First-principles data

RPBE//rev-vdW-DF2 run on reaction Co(iPr-amd)2* → Co(iPr-amd)* + iPr-amd* on Si-terminated CoSi2(111) precovered with 5.4 Cl per nm², 1.49 nm² cell, iPr-amd: N,N'-diisopropylacetamidinate (remark: includes a transfer of charge that depends on the cell, and is probably overstated; a lower path may have been missed; may be bound too weakly, as this method favours another spin) finished: activation barrier from the adsorbed reactant = 3.52 eV